First-principles data

With r2SCAN ΔSCF on HSE06 geometries, we obtain for an O atom (bonded to 2 Si at 1.62 to 1.63 Å with an angle of 124°; 0.9 Å into the amorphous SiO2 from the interface at the Si face (0001) of 4H-SiC) in a stack of nitrided SiO2 on the polar faces of 4H-SiC (remark: atoms' shifts narrowly missed their lab check; one small model of the interface) an E$_B$ − ⟨E$_B$⟩ for O 1s (average taken inside the amorphous SiO$_2$) of -0.79 eV. Calculations on AlMe3 adsorbed on chlorinated monoclinic HfO2(-111), with 2.3 terminal Cl and 6.9 bridging Cl per nm² (coverage 0.76 per nm², intact) with HSE06-D3//r2SCAN+rVV10 (remark: not checked against measurements; counts from the monomer, though the vapour can be largely dimers) yield a binding energy to the surface (negative if bound) of -0.74 eV. Calculations on the gas-phase abstraction Ir(EtCp)(cod) + OH → Ir(cyclo[C(CH2CH2)CHCHCHCH])(cod) + H2O (cod: 1,5-cyclooctadiene) with r2SCAN-D4//ωB97X-D3(BJ) (remark: the same calculation in ωB97M-V missed its lab check on transition metals' reaction enthalpies) yield a H(products) − H(reactants) at 298 K of -76.0 kJ/mol. Calculations on F in place of one Al atom 2.1 Å below the Al/Co-terminated CoAl(110) surface (F relaxes off the site) with rev-vdW-DF2 (remark: this method missed its lab check on pure metals; magnetic, but relaxed without spin) yield a formation energy of substitutional F on the Al site relative to HF(g) − 1/2 H$_2$(g) and Al(s) of 4.76 eV and a seg. energy (ref. like site at depth 4.1 Å, negative favors this site) of -0.52 eV. Calculations on the Ca–Ba pair (neutral atoms, isolated) (lowest electronic state found, relative to the separate atoms) with scalar-relativistic PBE0 (remark: not checked against measurements) yield an interaction energy at a separation of 0.7 Å of 632.1 eV, an interaction energy at a separation of 0.8 Å of 407.2 eV, an interaction energy at a separation of 0.9 Å of 275.4 eV, an interaction energy at a separation of 1 Å of 190.0 eV, an interaction energy at a separation of 1.1 Å of 129.9 eV and an interaction energy at a separation of 1.2 Å of 89.84 eV. With DFT-HSE06, we obtain for an O vacancy (charge +1; the missing O was bonded to 2 In and 1 Ga; nearest metals Ga at 2.0 Å, In at 2.3 Å, In at 2.4 Å, Ga at 2.9 Å and In at 3.5 Å) in amorphous In-Ga oxide (In:Ga = 3:1) (remark: not checked against measurements; a learned potential made the glass; it may ionize in a larger cell) an energy relative to the average of the states with one more and one fewer electron (positive means this form is never stable) of 0.88 eV. Calculations on an O atom (bonded to 2 In and 1 Ga; 2.86 Å from the defect) at an O vacancy holding two H (charge 0; as two H on metals; the missing O was bonded to 2 In and 1 Ga; nearest metals In at 2.0 Å, Ga at 2.0 Å, In at 2.9 Å, Ga at 3.6 Å and Ga at 3.9 Å) in amorphous form of InGaZnO$_4$ with DFT-r2SCAN (remark: such values missed their lab check; a learned potential made the glass; includes a lasting rearrangement of the glass) yield a ¹⁷O quadrupole coupling constant (C_Q) of 5.13 MHz and an EFG asymmetry parameter η of 0.22. Calculations on an O atom (bonded to 3 In; 2.67 Å from the defect) at interstitial H (charge -1; as a hydroxyl; nearest metals Zn at 2.6 Å, Ga at 2.6 Å, In at 2.8 Å, Ga at 2.9 Å and Zn at 3.3 Å) in amorphous indium gallium zinc oxide with an atomic ratio of In:Ga:Zn = 3:2:1 with LAK on r2SCAN geometries (remark: such values missed their lab check; a learned potential made the glass; metals trap two of the electrons, and in HSE06 such forms are almost never as stable as charge +1; includes a lasting rearrangement of the glass) yield a ¹⁷O quadrupole coupling constant (C_Q) of 5.11 MHz.